Calculated properties

- 4H-SiC (space group P63mc), interstitial N, 4H polytype, charge -1, no free-carrier scattering, 1e20 defects/cm³, 300 K, relaxation-time approximation: HSE06 (partly with r²SCAN force constants) + T-matrix and Boltzmann transport (remark: the same calculation in r2SCAN missed its lab check on dopants that give free carriers; the defect's scattering is probably a little low; from a small supercell, whose images affect the defect strongly) phonon frequency (below which 50% of the heat is carried) 2.6 THz, phonon mean free path (below which 50% of the heat is carried) 870 nm
- elementary step NH₃* → NH₂* + H* on C₂H₅-covered Ru(0001) with 3.9 preadsorbed C₂H₅ per nm², 1.02 nm² cell: harmonic transition-state theory on r²SCAN+rVV10//rev-vdW-DF2 (remark: the same calculation in rev-vdW-DF2 missed its lab check on clean surfaces' barriers) log10 of the forward rate constant in s⁻¹ (200 °C) 0.7, log10 of the forward rate constant in s⁻¹ (300 °C) 2.8, log10 of the forward rate constant in s⁻¹ (400 °C) 4.4, log10 of the backward rate constant in s⁻¹ (300 °C, per site at unit coverages) -0.4, log10 of the reaction probability per collision from the gas (300 °C, if the layer doesn't block it) -6.2
- bare Pt(111) facet, reaction N2H4 → NH2* + NH2* (dissociative adsorption), 1.07 nm² cell: transition-state theory on r²SCAN+rVV10 (remark: this method missed its lab check on barriers; a structure isn't fully relaxed; its electronic state is in doubt) log10 of the rate constant of crossing the barrier in s⁻¹ (from the adsorbed state, 100 °C) 4.4, log10 of the rate constant of crossing the barrier in s⁻¹ (from the adsorbed state, 200 °C) 6.1, log10 of the rate constant of crossing the barrier in s⁻¹ (from the adsorbed state, 300 °C) 7.2, log10 of the rate constant of crossing the barrier in s⁻¹ (from the adsorbed state, 400 °C) 8.1
- a-InGaO (In:Ga = 1:5), O atom (bonded to 1 In and 2 Ga at 1.88 to 2.10 Å), defect-free, quenched sample 3: LAK on r²SCAN geometries (remark: such values missed their lab check; a learned potential made the glass) quadrupole coupling C_Q of ¹⁷O 6.39 MHz
- CoSi in amorphous form, melt-quenched, begun with parallel moments: r²SCAN on PBEsol geometries (remark: this functional tends to overestimate metals' moments; a learned potential made the glass) mean size of an atom's magnetic moment 0.16 μB, largest size of an atom's magnetic moment 1.01 μB
- stibnite Sb2S3 (space group Pnma), interstitial Ru: r²SCAN+rVV10 with HSE06 band edges (remark: a lower state may be missing; less sure for a partly filled d or f shell) transition level above valence band (+3/+2) 0.52 eV, transition level below conduction band (+3/+2) 1.31 eV, transition level above valence band (+2/-2) 1.18 eV, transition level below conduction band (+2/-2) 0.65 eV, transition level above valence band (-2/-4) 1.48 eV, transition level below conduction band (-2/-4) 0.35 eV
- a free-standing (010) film of 6 cation layers cut from antipolar orthorhombic (Pbca) Hf0.5Zr0.5O2, indexed on a 10.0 × 5.2 × 5.1 Å cell, Hf and Zr in alternate planes, with 2 × (O replaced by 2 F) on each face per 51 Å² cell: LDA on r²SCAN+rVV10 geometries (remark: not checked against measurements) surface energy (mean of both faces, relative to the crystal and free HF and H2O at 0 K) 0.0 J/m², energy relative to the bulk monoclinic (P21/c) phase and free HF and H2O at 0 K 34.2 meV per cation, energy of the crystal that it was cut from relative to the bulk monoclinic (P21/c) phase 26.8 meV per cation, magnitude of the difference between its faces' vacuum levels 0.16 eV
- Ta-site P in amorphous TaB₂, mean over sites: PBEsol on r²SCAN geometries (remark: not checked against measurements; a learned potential made the glass; sites were chosen for an easy hop of the host's atom) barrier to hop into a neighbouring Ta vacancy 0.50 eV
- AlN(0001), with three F for every four top Al atoms, surface Al atom (bonded to 3 N and F; 1.8 Å below the adsorbate-free surface's top heavy atom) beside intact adsorbed HF, coverage 1.00 per nm²: HSE06 ΔSCF on r²SCAN+rVV10 geometries (remark: its lab check passed, but had no case like this; the slab has an unscreened polarization field; partly dissociated, with a bond stretched by over 18%; the slab's own field lowers the top's lines by roughly 0.55 eV against the substrate's; a bond of the surface opens) core-level Al 2p3/2 binding-energy shift (relative to the substrate's own line) 1.01 eV
- rearranged form of fluorinated α-Al2O3(1-102), with terminal F and bridging F, after adsorbing 6.6 HF per nm², 1.22 nm² cell: r²SCAN+rVV10 (remark: a rebuilt layer, which a real surface needn't reach; from a provisional projection) mean F-Al ICOHP (added F bonded to 1 Al and 1 H) -5.43 eV, mean F-Al bond order ICOBI (added F bonded to 1 Al and 1 H) 0.40, mean F-H ICOHP (added F bonded to 1 Al and 1 H) -5.63 eV, mean F-H bond order ICOBI (added F bonded to 1 Al and 1 H) 0.39
- gaseous Si(CF3)Cl, name: chloro(trifluoromethyl)silicon: binary-encounter-Bethe (BEB) theory on G0W0 levels//ωB97X-D3(BJ) (remark: this method missed its lab check) peak total electron-impact ionization cross section 11.1 Å²
- Co (space group P6₃/mmc), suspended (0001)-oriented film, 0.79 nm in thickness,, 4 atomic layers, with 9.6 F atoms/nm² adsorbed in an ordered layer on the top face, 300 K, current along [1-100]: GGA-PBEsol (remark: not checked against measurements; a lower magnetic state may have been missed) ballistic conductance per width (Fermi level shifted by -0.2 eV) 9.78 G₀/nm, ballistic conductance per width (Fermi level shifted by -0.1 eV) 9.87 G₀/nm, ballistic conductance per width (Fermi level shifted by +0.1 eV) 11.6 G₀/nm, ballistic conductance per width (Fermi level shifted by +0.2 eV) 11.8 G₀/nm